Ni$_{2}$Pd$_{3}$Ru in P2/m was studied in GGA-PBEsol (remark: doubtful: it relaxed to a cell whose proportions differ from the given one's by over 8%), where its volume equals 13.0 Å³ per atom.
Within r²SCAN, CsLiI2 in Immm is found to have a volume of 43.0 Å³ per atom.
Within HSE06+D3, YHSe2 in P21/m is found to have a volume of 24.8 Å³ per atom.
SrMnTeO6 in P312 was studied in HSE, where its volume equals 13.4 Å³ per atom.